{"compound": "MoO2Cl2/SiH(CH3)3 thermal ALD process for Mo on Mo(110)", "system": "doses: 10 Pa for 2 s then 100 Pa for 10 s, with 5 s purges", "method": "a mean-field microkinetic model on rev-vdW-DF2 (worse than guessing on published processes)", "remark": "this model missed its lab check; some by-products' volatility is assumed; saturation is unsure, as dense layers rebuild the surface; by-products leave only because the model's crowding weakens their binding; self-limited growth, with solid C favoured; not yet steady", "net Mo growth per cycle (400 °C) [atoms/nm²]": 0.15}